Calculated properties

| Crystal | Space group | Case | Method | Remark | Result | experimental value |
|---|---|---|---|---|---|---|
| reaction Zn(C2H5)* + H* → Zn* + C2H6* on Ru(0001) precovered with 11.8 O per nm² | - | surface cell area 1.02 nm² | r2SCAN+rVV10//rev-vdW-DF2 | the same calculation in rev-vdW-DF2 missed its lab check on clean surfaces' barriers; the barrier may be too low, as DFT didn't follow the whole path; DFT didn't follow the whole path | E_act vs. separately adsorbed reactants 1.45 eV; reverse activation barrier from the separately adsorbed products 1.05 eV | - |
| SiO₂(0001) (α-quartz, 9.7 geminal silanols per nm² as prepared) after adsorption of HF to a coverage of 1.4 per nm² | - | reaction HF(g) → HF(surface, split or whole), 1.44 nm² surface cell | RPBE//r2SCAN+rVV10 | not checked against measurements | coverage-averaged reaction energy, 0 → this coverage -0.52 eV; interval-averaged reaction energy (coverage from 0.7/nm² to the current coverage) -0.56 eV | - |
| amorphous InGaZnO₄ generated with a cooling rate of 3 K/ps | - | O atom (bonded to 2 Ga and 1 Zn at 1.80 to 1.98 Å), defect-free quenched configuration #5 | r²SCAN | such values missed their lab check; a learned potential made the glass; the sign means little, as η is near 1 | ¹⁷O quadrupolar coupling constant C_Q 4.32 MHz; quadrupolar asymmetry 0.98 | - |
| rock-salt Zn₀.₆₇Mg₀.₃₃O with 2.08% Ge substitution and 2.08% compensating cation vacancies (both per cation site) | - | σ = 0, single SQS configuration, Zn₃₀Mg₁₆GeO₄₈ | r2SCAN+rVV10 | this method missed its lab check | relative energy with respect to the wurtzite phase -19.9 meV per formula unit | - |
| orthorhombic titanium disilicide (TiSi₂) | Fddd, orthorhombic | interstitial nitrogen diffusion, a < b < c axis setting | r²SCAN | not checked against measurements | diffusion barrier in the (001) plane without zero-point correction 1.02 eV; ZPE-corrected diffusion barrier in the (001) plane 0.98 eV | - |
| hexagonal silicon carbide (SiC) | P6₃mc, hexagonal | Na occupying an interstitial site at the (4,4)-type quadruple Shockley SF parallel to (0001), 4H, Zhdanov sequence towards the Si face, q = +1 | r2SCAN (VASP) | - | q_Bader(Na) at the lowest-energy site in or beside the fault 0.7 e; distance from Na to its nearest C neighbor at the most energetically favorable site within or next to the fault 2.087 Å; Bader charge of Na far from the fault 0.7 e; shortest Na–C bond length far from the fault 2.087 Å | - |
| gas-phase reaction Sb(tBu)3 → Sb(tBu)2 + tBu | - | - | a collision-limit estimate on ωB97M-V//PBE0-D3(BJ) | not checked against measurements | upper bound on log10(k∞/s⁻¹) at 200 °C -0.3; upper bound on log10(k∞/s⁻¹) at 300 °C 3.4; upper bound on log10(k∞/s⁻¹) at 400 °C 6.0 | - |
| Ruddlesden-Popper Sr5Ti4O13 | - | stress-free, space group Ccce, the ideal Ruddlesden-Popper cell's axes a ≤ b, single domain at 0 K and fixed strain | DFT-LDA | the same calculation in r2SCAN+rVV10 missed its lab check; functionals disagree on whether it's polar; the soft mode is very sensitive to the pseudopotentials | differential permittivity along b averaged over fields from −1 to +1 MV/cm 150; P(1 MV/cm) − P(0) along b 13.18 μC/cm2; energy storage density at 1 MV/cm along b 5.15 J/cm³ | - |
| ZnF₂(110) facet | - | top Zn atom (originally bonded to 5 F) carrying 1 CO, 1.65 nm² surface cell | r2SCAN+rVV10 | - | Bader charge of the Zn atom 1.49 e; total Bader charge on the ligands 0.09 e; outward movement of the Zn atom 0.12 Å; minimum Zn-surface bond length 2.01 Å; remaining back-bond count of the Zn atom to the surface 5 | - |
| clean (110) facet of Mo | - | reaction MoCl5 → MoCl4* + Cl* at a full inhibitor layer of pinacolborane (bound by HBpin → BC6H12O2* + ½ H2; 2.6 per nm²), 1.54 nm² supercell | optB88-vdW//r2SCAN+rVV10 | not checked against measurements; an unconfirmed saddle; the adsorbed precursor is ionized, so this holds only at about one per cell | activation energy from the adsorbed state 1.71 eV | - |
| Hf₀.₅Zr₀.₅O₂ (polar orthorhombic Pca2₁) doped with In on 12.5% of the cation sublattice and charge-balanced by vacancies on 3.12% of O sites | - | at zero stress, single quasirandom Hf₁₄Zr₁₄In₄O₆₂ supercell without domain walls, tensor axes: 1 long axis, 3 along P (P = 0 in fluorite) | HSE | not checked against measurements; functionals disagree widely | e33 -0.79 C/m² | - |
| amorphous Al₂O₃ with 7.2 OH per 100 Å² of surface | - | reaction [C4H7O2]* + Mo(CO)6 → [C4H7O2]Mo(CO)5* + CO at a full inhibitor layer of butanoic acid (bound by nPrCOOH + OH* → C4H7O2* + H2O; 4.5 per nm²), less one molecule per cell,, lateral cell area 1.11 nm², under 10 Pa of gas | transition-state theory on optB88-vdW//r2SCAN+rVV10 | not checked against measurements; an unconfirmed saddle; one patch of a glass that a learned potential made; the reference layer relaxed to a lower form; the slab has a lower form; with estimated vibrations | log10 of the net turnover frequency in s⁻¹ at 150 °C, neglecting competing reactions -8.1; log10 of the net turnover frequency in s⁻¹ at 250 °C, neglecting competing reactions -6.7; log10 of the net turnover frequency in s⁻¹ at 350 °C, neglecting competing reactions -5.7 | - |
| antipolar o-HfO₂ (Pbca) with 9.38% Cd cation substitution compensated by 4.69% vacancies on the O sublattice | - | σ = 0, single SQS configuration, Hf₂₉Cd₃O₆₁ | DFT-LDA | not checked against measurements | E − E_Pca2_1 -11.7 meV per formula unit | - |
| short-circuited metal-ferroelectric-metal capacitor of P4mm PbTiO₃(001) with RuO₂-terminated SrRuO₃(001) as the metal | - | 17 cation planes thick, ending in PbO, cubic perovskite SrRuO3 strained to fit the film, abrupt single-domain model, with Ba in place of all the outermost cations at its top interface | spin-polarized r2SCAN+rVV10 on geometries relaxed without spin | not checked against measurements | E_up − E_down per unit area 0.05 J/m2 | - |
| sinoite (disilicon dinitride oxide) | - | aluminum incorporated on the silicon sublattice neighboring a missing oxygen atom (Al_Si–V_O), charge 0, spin 1/2, about C1 symmetry, nucleus: N with 3 Si at 1.71 to 1.74 Å, 1.71 Å from the atom with the most spin, the 3rd highest in isotropic coupling's size of 3 such | HSE | this charge is never the stable one | ¹⁴N isotropic hyperfine coupling constant 17.6 MHz; ¹⁴N dipolar HFCC A_dip (A∥ = A_iso + 2A_dip) 3.74 MHz; ¹⁴N nuclear quadrupole coupling constant -2.07 MHz; η_EFG 0.21; spin density integrated over the atom's Voronoi cell 0.071 electrons; l = 0 projected spin population in the atom's PAW sphere 0.007 electrons | - |
| the aqueous conversion of [MoO3F(H2O)2]⁻ (octahedral, singlet) to [MoO3F(H2O)]⁻ (trigonal bipyramidal, singlet) | - | balanced by liquid water | ωB97M-V/SMD//B3LYP-D4 with 12 explicit outer waters and a learned potential's vibrations | not checked against measurements; unsure by about 10 kJ/mol | standard Gibbs free energy change at 25 °C 18.0 kJ mol⁻¹ | - |
| diamond cubic Si | Fd-3m | B on Si's site next to interstitial Fe, charge 0, spin 3/2, about C3v symmetry, nucleus: Si with 1 B at 2.07 Å and 3 Si at 2.39 Å, 4.33 Å from the atom with the most spin | PBEsol on HSE06 geometries | the isotropic part lacks core polarization | isotropic HFCC of ²⁹Si -14.8 MHz; ²⁹Si dipolar hyperfine coupling T (A∥ = a_iso + 2T) -1.70 MHz | - |
| third transition state in the aqueous cleavage of the Hf-O bond of Hf(OH)3-OAl(OH)2(H2O) (a cluster model of doped or mixed HfO2) by H2O2 (keeping its O-O bond) | - | 3 further explicit waters, etchant at 1 mol/L, a path on which the metal first binds the new group; at this point: Hf-O forms and 3 H transfers | B3LYP-D4/C-PCM | - | Hf(central)–O(leaving) bond length 2.227 Å; absolute value of the imaginary frequency 763 cm^-1; interatomic distance r(Hf-O) for the developing bond 2.104 Å; ∠(incoming group···central atom–leaving group) 95 ° | - |
| one F atom replacing one O atom in amorphous In-Ga oxide (In:Ga atomic ratio 1:5) | - | O site originally coordinated by two Ga at 1.83 and 1.85 Å and one In at 2.13 Å | r²SCAN | a learned potential made the glass; not checked against measurements; one site in one model; the ion has left its site, so it's more like an interstitial near a neutral vacancy | transition level (+/−) below E_c -0.52 eV | - |
| Pca2_1 Hf₀.₅Zr₀.₅O₂ (011) slab in vacuum (8 cation layers) | - | P ∥ c, alternating Hf/Zr planes, 2 H₂O(ads)/37 Å² on each face | r2SCAN+rVV10 | not checked against measurements; it may have no barrier to the lower form; sensitive to the arrangement of H; only metastable; the k-mesh can miss a band edge | E_ea relative to the bulk conduction-band edge (positively polarised face) 0.23 eV; electron affinity from the bulk CBM at the negative polar surface 2.37 eV | - |
| monoclinic Al7 N8 Sc1 | Cm, monoclinic | carbon incorporated on the nitrogen sublattice (C_N), ordered alloy, site 4b, coordination 3 Al + 1 Sc, mean host bond length 1.91 Å | DD-RSH-CAM | this method missed its lab check on levels | emission linewidth at 300 K for hole capture by the -1 charge state 0.60 eV | - |
| wurtzite aluminum nitride | - | nitrogen self-interstitial (Nᵢ), charge state +3 | r²SCAN | - | ⟨q_Bader⟩ over 2 Al atoms at 3.0 Å from the defect centre 2.41 e; q_Bader(Al) for one atom 3.1 Å from the defect center 2.39 e; ⟨q_Bader⟩ over 3 N atoms at 3.2 Å from the defect centre -2.39 e; q_Bader(Al) for one atom 3.2 Å from the defect center 2.40 e; q_Bader(N) for one atom 4.4 Å from the defect center -2.44 e | - |
| dissociative ionization of gas-phase MoOBr by electron impact to give MoO⁺ + Br + 2e⁻ | - | - | B2GP-PLYP-D3(BJ)//ωB97X-D3(BJ) | not checked against measurements; a ground state's spin is unsure | thermochemical onset at 0 K 11.60 eV | - |
| bare bixbyite In2O3(111) | - | ligand transfer O* + NbCl5 → O-NbCl4* + Cl*, which hands Cl to a top In atom (originally bonded to 5 O), 1.78 nm² cell | r2SCAN+rVV10 | not checked against measurements | reactant adsorption energy before reaction (negative means binding) -2.88 eV | - |
| protolytic elimination of HCl from MoOCl₄ + HI to form MoOCl₃I in the gas phase | - | - | r2SCAN-D4//ωB97X-D3(BJ) | the same calculation in ωB97M-V missed its lab check on activation energies | activation enthalpy ΔH‡ at 298 K for the singlet pathway from isolated reactants 43.3 kJ mol⁻¹ | - |
| t-phase Hf₀.₅Zr₀.₅O₂ (space group P42/nmc) | - | Hf₁₆Zr₁₆O₆₄ SQS supercell, one configuration, matched to the polar phase's (101) plane at +1% biaxial strain, own lowest-energy orientation | r2SCAN+rVV10 | - | average Born effective charge of Hf 5.31 e; average Born effective charge of Zr 5.39 e; average Born effective charge of O -2.67 e | - |
| gas-phase reaction SbMe3 + NH3 → SbMe2(NH2) + CH4 | - | - | transition-state theory on PBE0-D3(BJ) | not checked against measurements; the barrier from the reactants' complex may be much higher | log10 of the effective first-order rate constant in s⁻¹ for 100 Pa of coreactant at 200 °C -17.1; log10 of the effective first-order rate constant in s⁻¹ for 100 Pa of coreactant at 300 °C -13.5; log10 of the effective first-order rate constant in s⁻¹ for 100 Pa of coreactant at 400 °C -11.0 | - |
| conversion of CH₃C(O)OOH and SiH(SiH₃)₂(OSiH₃) to CH₃COOH and SiH(SiH₃)(OSiH₃)₂ in an aqueous medium | - | 1 mol dm⁻³ in pure water, undissociated forms, no explicit solvent | ωB97M-V/SMD//B3LYP-D4 | checked against only a few measurements | Δ_rG(25 °C) -531.5 kJ mol⁻¹; E_el(products) − E_el(reactants) -538.3 kJ mol⁻¹ | - |
| ε-Ti2N | P42/mnm | - | r²SCAN | - | cell parameter a 4.9349 Å; unit-cell edge length c 3.0228 Å | a = 4.945, c = 3.034 Å (rutile) |
| the product complex of the gas-phase reaction Zr(N(CH3)2)4 + SiH3NHSiH3 → Zr(N(SiH3)2)(N(CH3)2)3 + HN(CH3)2 | - | singlet; second reactant: a molecular model of an imide bridge; surface modeled: silicon nitride | ωB97X-D3(BJ) | - | entropy change from the isolated reactants at 298 K and 1 bar -215.1 J/(mol K); Zr···Si separation in the additional bonding contact between the reactants 3.13 Å; Mayer bond order of the additional Zr–Si bond between the two reactants 0.13; total Hirshfeld charge of the reactant 1 fragment 0.23 e | - |
| surface-hydroxylated m-HfO₂(-111) (2.3 OH_t and 2.3 OH_br per nm²) | - | O atom (bonded to C, and to Hf of the surface) of intact adsorbed acetone, at a coverage of 0.76/nm² | r2SCAN on r2SCAN+rVV10 geometries | a bond of the surface opens | O Bader charge (ground state) -1.26 e; final-state Bader charge of O, including the core-hole charge -0.73 e; gain in QTAIM electron population of the adsorbate due to the core hole (exaggerates the charge transfer) 0.29 | - |
| Si(001) surface with a 2×1 surface unit cell and Cl termination | - | reaction SiH2(g) + Cl* → SiH2Cl* (insertion in a surface bond) at a surface Ge atom next to Si, 2.36 nm² surface cell | ωB97M-V//r2SCAN+rVV10 | not checked against measurements; a higher saddle may lie on the way; a lower path may exist; a structure isn't fully relaxed | E_TS relative to separated reactants -0.56 eV | - |